DFT results

| crystal | symmetry | case | functional | remark | result | expt. |
|---|---|---|---|---|---|---|
| Y23AgAl8O48 | P1 | gap: HSE06, wavelength: 589, thickness: 500 | an independent-particle absorption spectrum (r2SCAN, shifted to HSE06's gap) | - | computed absorption onset relative to the band gap 0.03 eV; index of refraction at 589 nm 2.08; refractive-index anisotropy at 589 nm 0.226 | - |
| Ti15PdK16S40 | P1 | gap: own, wavelength: 589, thickness: 500 | r2SCAN meta-GGA | - | computed absorption onset relative to the band gap 0.04 eV; computed Kane energy E_P of the lowest direct interband transition 0.01 eV; index of refraction at 589 nm 3.02; refractive-index anisotropy at 589 nm 0.446 | - |
| LiF | Fm-3m | gap: HSE06, wavelength: 589, thickness: 500 | an independent-particle absorption spectrum (r2SCAN+rVV10, shifted to HSE06's gap) | - | computed absorption onset relative to the band gap 0.00 eV; index of refraction at 589 nm 1.39; refractive-index anisotropy at 589 nm 0.000 | refractive index 1.39 (at 580 nm) |
| CaFe4As2O24S4 | P-1 | gap: HSE06, wavelength: 589, thickness: 500 | an independent-particle absorption spectrum (r2SCAN+rVV10, shifted to HSE06's gap) | - | computed absorption onset relative to the band gap 0.04 eV; index of refraction at 589 nm 1.83; refractive-index anisotropy at 589 nm 0.064 | - |
| CuBa4Li3P4 | P63/mmc | gap: HSE06, wavelength: 589, thickness: 500 | an independent-particle absorption spectrum (r2SCAN+rVV10, shifted to HSE06's gap) | - | computed absorption onset relative to the band gap 0.52 eV; index of refraction at 589 nm 3.61; refractive-index anisotropy at 589 nm 0.017 | - |
| Zn3MgTeS3 | P3m1 | gap: HSE06, wavelength: 589, thickness: 500 | an independent-particle absorption spectrum (r2SCAN+rVV10, shifted to HSE06's gap) | - | computed absorption onset relative to the band gap 1.60 eV; index of refraction at 589 nm 2.47; refractive-index anisotropy at 589 nm 0.029 | - |
| chalcopyrite zinc germanium phosphide | - | gap: own, wavelength: 589, thickness: 500 | r2SCAN meta-GGA | - | computed absorption onset relative to the band gap 0.54 eV; computed Kane energy E_P of the lowest direct interband transition 0.00 eV; index of refraction at 589 nm 4.04; refractive-index anisotropy at 589 nm 0.075 | refractive index 3.09 (chalcopyrite), size of the birefringence 0.039 (single crystal, positive uniaxial) |
| DyLaO2Cl2 | P4/nmm | gap: HSE06, wavelength: 420, thickness: 500 | an independent-particle absorption spectrum (r2SCAN+rVV10, shifted to HSE06's gap) | 4f levels left out | computed absorption onset relative to the band gap 0.94 eV; index of refraction at 420 nm 2.04; refractive-index anisotropy at 420 nm 0.030 | - |